Task: estimate the r2SCAN shifted to the HSE06 gap result for CsAmS2O8 in P-3, No. 147.
Answer: refractive index for 589 nm light polarised normal to the c axis 1.56 and n_c(589 nm) 1.57

Task: estimate the r2SCAN meta-GGA result for Pb2SrBaO6 in Pmc2_1, No. 26.
Answer: volume per atom 15.3 Å³ per atom

Task: estimate the r2SCAN meta-GGA result for Cu2Ca3Ge2 in Pbcm, No. 57.
Answer: worst-axis resistivity scaling figure of merit ρ_0 × λ 598 ×10⁻¹⁶ Ω m²

Task: estimate the r2SCAN meta-GGA result for Ti3CTe3 in P2_1/m, No. 11.
Answer: L* 69, a* (CIELAB colour) 4, CIE b* 0.00 and colour coordinate C* (CIELAB) 4

Q: What does r2SCAN meta-GGA give for MgSr6Si2 in Immm, No. 71?
A: The mean net atomic charge of Sr from Bader analysis is 1.11 e, the mean net atomic charge of Mg from Bader analysis is -1.98 e and the mean net atomic charge of Si from Bader analysis is -1.99 e.

Task: estimate the r2SCAN meta-GGA result for Ga3IrCa3Ge2 in P-62m, No. 189.
Answer: formation energy per atom -0.65 eV/atom

Task: estimate the r2SCAN+U result for PbFe3O(PO4)3 in P21/m.
Answer: net magnetization 0.25 Bohr magnetons per atom

Task: estimate the r2SCAN meta-GGA result for Pt2PdMg8 in Immm, No. 71.
Answer: nearest-neighbour bond length d(Mg–Pt) 2.74 Å and nearest-neighbour bond length d(Mg–Pd) 2.85 Å

Q: What does r2SCAN+U give for MnAsO4 in Cc?
A: The formation energy per atom is -1.62 eV/atom.

Task: estimate the r2SCAN meta-GGA result for Os4CeB4 in P4_2/n, No. 86.
Answer: absolute value of the spin moment μ_S at the Ce site (SOC included) 0.36 μ_B

Q: What does r2SCAN meta-GGA give for CuAuO2 in I4122?
A: The plasma energy ħω_p is 2.22 eV, the RMS Fermi velocity is 2.58 ×10⁵ m/s, the electrical resistivity times electron MFP is 27.9 ×10⁻¹⁶ Ω m², the minimum plasma frequency is 2.13 eV, the maximum plasma energy ħω_p is 2.38 eV and the ρ_0λ along the best axis is 25.1 ×10⁻¹⁶ Ω m².

Q: What does r2SCAN meta-GGA give for ZnInF4 in P1?
A: The bulk modulus divided by modulus of rigidity is 2.75, the speed of sound (longitudinal) is 4.66 km/s, the shear wave velocity is 2.31 km/s, the mean sound speed is 2.59 km/s, the Θ_D is 333 K and the minimum lattice thermal conductivity is 0.96 W/m·K.

Q: What does r2SCAN meta-GGA give for In5Pd6Ba3 in Immm, No. 71?
A: The interband contribution to ε_2 at 0.5 eV is 77, the interband contribution to ε_2 at 0.75 eV is 42, the interband contribution to ε_2 at 1 eV is 30, the interband contribution to ε_2 at 1.25 eV is 23, the interband contribution to ε_2 at 1.5 eV is 18 and the interband contribution to ε_2 at 2 eV is 12.

Q: What does r2SCAN meta-GGA give for SnAgLa in Pnma, No. 62?
A: The mean net atomic charge of La from Bader analysis is 1.49 e, the mean net atomic charge of Ag from Bader analysis is -0.61 e and the mean net atomic charge of Sn from Bader analysis is -0.87 e.

Task: estimate the r2SCAN meta-GGA result for GaPdYLa in Amm2, No. 38.
Answer: unscreened Drude plasma energy 2.92 eV, smallest principal value of unscreened ħω_p 2.25 eV, lowest plasmon excitation energy 5.68 eV, −ε_1/ε_2 at 633 nm 0.24, percentage of solar radiation absorbed by an opaque slab 44 % and luminous transmittance T_lum for a 10 nm thin film 34 %

Q: What does r2SCAN+U+rVV10 give for CoYKBr6 in C2, No. 5?
A: The formation energy per atom is -1.60 eV/atom.